DFT results

* a-SiO2 functionalized with OH at 4.1 groups/nm², N atom (in a molecule with no bond to the surface; bonded to 2 N; accepting an H bond from O) of intact adsorbed benzotriazole, coverage 0.69 per nm²: r2SCAN ΔSCF on r2SCAN+rVV10 geometries (remark: not checked against measurements; one small patch, and a learned potential made the glass; the surface is metastable, as it has a lower form) core-level N 1s binding-energy shift (relative to N bonded to 2 N in gaseous benzotriazole) 0.21 eV, initial-state part of the N 1s shift (relative to N bonded to 2 N in gaseous benzotriazole) 1.09 eV, final-state (screening) part of the N 1s shift (relative to N bonded to 2 N in gaseous benzotriazole) -0.88 eV
* OH-terminated m-HfO2(-111) (terminal OH: 2.3 nm⁻², bridging OH: 2.3 nm⁻²), N atom (bonded to 2 H and N; accepting an H bond from O, donating an H bond to O) of intact adsorbed N2H4, coverage 0.76 per nm²: r2SCAN ΔSCF on r2SCAN+rVV10 geometries (remark: not checked against measurements) N 1s binding energy shift relative to N bonded to 2 H and N in gas-phase N2H4 -0.35 eV, N 1s chemical shift in the initial-state approximation, referenced to nitrogen bonded to 2 H and one N in the free N2H4 molecule 1.23 eV, relaxation contribution to the N 1s chemical shift, referenced to nitrogen bonded to 2 H and one N in the free N2H4 molecule -1.58 eV
* β-silicon nitride, V_N center, charge +3, on the N site with 3 Si at 1.73 Å, atom: N with 3 Si at 1.66 to 1.77 Å, 2.8 Å from the defect: PBEsol ΔSCF on r2SCAN geometries (remark: such values missed their lab check) N 1s BE shift referenced to the same crystallographic site in the pristine host 2.07 eV, N 1s binding energy minus its site-averaged value in the defect-free lattice 2.17 eV